B2PSb (11-20) (R3m, rhombohedral), d_slab = 8.6 Å / HSE06 / electron affinity χ: 4.46 eV
Ba2ZrSnO6 (Fm-3m, cubic), neutral Zr_Sn center, vs. pure elements, 40 atoms/cell / MACE-MPA-0 (machine-learned potential) / formation enthalpy: -4.88 eV
CoAl3 (P63/mmc), (0001) surface, 7.5 Å film / PBEsol+DMFT / largest long-lived d-shell local moment in the paramagnetic state: 0.117 μB / instantaneous d-shell moment (maximum over sites): 1.339 μB / quasiparticle mass enhancement 1/Z: 1.182
BaCa2Mg, (110) film, about 12 Å thick (on the ordered crystal's own axes), with Li for the outermost Ca / PBEsol / work function: 2.67 eV
HfZrMoZn (110) (F-43m, cubic), d_slab = 9.3 Å / PBEsol / work function: 4.25 eV
BaO (P63/mmc), (10-10) surface, 15.6 Å film / r2SCAN+D3(BJ)-ATM / IP: 2.89 eV [expt.: BaO (Fm-3m): ionisation energy 5 eV (photoemission threshold)]
TiRh2, slab cut parallel to the (010) plane, thickness ~12 Å, Hf replacing the outermost Ti atoms / PBEsol / density of electronic states g(E) within roughly 0.2 eV on either side of the Fermi level: 0.793 states/eV per atom
Hf2ZrNbN4 (11-20) (P-6m2, hexagonal), d_slab = 7.7 Å / HSE06 / work function: 4.02 eV
NaCd4As3 (11-20) (R-3m, rhombohedral), d_slab = 11.1 Å / PBEsol / work function: 4.45 eV
Co4GaSe8 (001) (F-43m, cubic), d_slab = 5.0 Å / PBEsol+DMFT / calculated band gap: 0.00 eV
Zr3CuAl3Ge2 (P-62m, hexagonal), Ga_Ge center, substitution level 1/6 / r2SCAN+D3(BJ)-ATM / energy of substitution: 0.12 eV
ScTe3 (Cmcm), sheet, 1 layer / rVV10 / density of electronic states g(E) within roughly 0.2 eV on either side of the Fermi level: 0.302 states/eV per atom
SrSn2Se3 (10-10) (P-3m1, trigonal), d_slab = 14.8 Å / PBEsol / electron affinity χ: 4.13 eV
Ca4Sn2N, slab cut parallel to the (001) plane, thickness: approx. 7 Å, indexing: ordered cell, substitution: Cd for outermost Ca / r2SCAN / work function: 4.44 eV
YInSe3 (P21/m, monoclinic) / r2SCAN / electron effective mass m*: 0.27 m_e
Ni4AuAl3 (P4/mmm), Pb substituting for Al (site 1 of 3), 1 in 12 / HSE06 / energy of substitution: 2.99 eV